DFT (r2SCAN) gives a germanium-on-aluminum substitution in corundum (Al2O3) (charge -1, atom: Al with 6 O at 1.90 to 1.93 Å, 2.8 Å from the defect) a QTAIM atomic charge of Al in the ground state of 2.53 e and a shift in the QTAIM atomic charge of Al from its value in the defect-free crystal of 0.01 e.